Computed values

Crystal  Space group  Case  Theory  Remark  Result
Ge$_{3}$Se$_{2}$S$_{4}$  P$\bar{1}$  -  GLLB-SC  -  mean electron mass 0.35 electron masses
GeSi$_{3}$  P$\bar{4}$m2  +1.2% biaxial strain in the (100) plane  r2SCAN  -  calculated smallest direct gap 0.765 eV
NaRuO2  R-3m  -  RPBE  -  calculated band gap 0.00 eV
HfZrSe$_{3}$Te  P3m1  -1% biaxial strain in the (0001) plane  rev-vdW-DF2  -  volume 25.8 Å³ per atom
Cs$_{2}$MnTe$_{2}$ (cesium manganese telluride)  Ibam  -4.5% uniaxial strain along [010]  PBEsol  -  net moment 1.00 μB per atom
Na2Cu2MoO6  C2  -  PBEsol  -  largest spin moment on one atom 0.524 μB
PbNiCo$_{2}$O$_{4}$ (lead nickel cobalt oxide)  P2/m  -  PET-MAD-S 1.6 (machine-learned potential)  without LO-TO splitting  top optical phonon 671 cm⁻¹
PtPdSi$_{2}$ (platinum palladium silicide)  Pmc2$_{1}$  -2% uniaxial strain along [001]  r2SCAN  -  lattice constant a 3.562 Å; lattice constant b 6.070 Å; lattice constant c 5.489 Å; density 10.01 g/cm³; mean distance to the nearest neighbour 2.419 Å; shortest distance from Pd to its first shell of neighbours 2.438 Å
zircon-type ThGeO$_{4}$  -  -3% uniaxial strain along [100], other dimensions held  PBEsol  without LO-TO splitting  top optical phonon 841 cm⁻¹
TiVCN  P4/mmm  +1% uniaxial strain along [001]  PBEsol  -  lattice constant a 2.962 Å; lattice constant c 4.177 Å; density 5.655 g/cm³; mean distance to the nearest neighbour 2.088 Å; shortest distance from N to its first shell of neighbours 2.088 Å; longest distance from N to its first shell of neighbours 2.095 Å
FeCo2Pt  Cm  -  SevenNet-l3i5 (machine-learned potential)  -  energy of formation -0.08 eV per atom
BiAlO$_{3}$ (bismuth aluminum oxide)  R3m  -  PBEsol  -  volume 12.8 Å³ per atom
tetragonal BaO$_{2}$  I4/mmm  +1.6% biaxial strain in the (100) plane  PBEsol  -  calculated band gap 2.10 eV
AgCoO$_{2}$ (silver cobalt oxide)  R$\bar{3}$m  -  MACE-MPA-0+D3(BJ) (machine-learned potential)  without LO-TO splitting  top optical phonon 490 cm⁻¹
NaKNb$_{2}$O$_{6}$ (sodium potassium niobium oxide)  R3  -  LDA  -  energy of formation -3.01 eV per atom
B20 CoSi  P213  at 8 GPa  PET-MAD-S 1.6 (machine-learned potential)  -  volume 10.1 Å³ per atom